At the r²SCAN level, the (100) face of RhCo₅Ni₂ (Pmmn, no. 59) (8.1 Å film) shows a DOS near E_F (about ±0.2 eV) of 0.796 states/eV per atom, a spin polarization ratio near the Fermi energy of -69.48 % and a largest single-site spin moment (m_max) of 2.004 Bohr magnetons. At the rev-vdW-DF2 level, a (101) film of YNi2Cu4 (about 8 Å thick (on the ordered crystal's own axes), with Ag for the outermost Cu) shows a DOS near E_F (about ±0.2 eV) of 0.595 states/eV per atom. According to BEEF-vdW, a (110) surface slab of Ba₃Pd₂Ge₄ (about 8 Å thick (on the ordered crystal's own axes), with Pt for the outermost Pd) has a DOS near E_F (about ±0.2 eV) of 0.649 states/eV per atom. At the r2SCAN-L level, a two-dimensional (2D) nanosheet of IrNiSe₄ (C2/m, no. 12) (3 layers) shows a DOS near E_F (about ±0.2 eV) of 0.555 states/eV per atom. According to HSE06, the (11-20) surface of Ba2PtPdGa6 (R-3m) (9.8 Å film) (remark: doubtful: the cell's symmetry or starting geometry may have kept it from a lower structure) has a DOS near E_F (about ±0.2 eV) of 0.334 states/eV per atom. At the HISS level, Ni6In2C (Fm-3m) shows a DOS near E_F (about ±0.2 eV) of 0.411 states/eV per atom. At the LDA+SOC level, the (001) face of Pt₂Cu (I4/mmm, no. 139) (16.7 Å film) shows a DOS near E_F (about ±0.2 eV) of 1.171 states/eV per atom. According to r2SCAN+rVV10, the (0001) face of MgAg₄Al₂ (R-3m, no. 166) (6.9 Å film) has a DOS near E_F (about ±0.2 eV) of 0.277 states/eV per atom.